Compound & Symmetry & Method & Remark & top zone-centre optical mode [1/cm] \\
\hline
calcium tantalum oxide (Ca₂Ta₃O₈) & C2/m & MACE-MPA-0 (machine-learned potential) & without LO-TO splitting & 644 \\
iridium palladium nickel silicide (IrPd₂NiSi₄) & Pm & MACE-MPA-0 (machine-learned potential) & without LO-TO splitting & 371 \\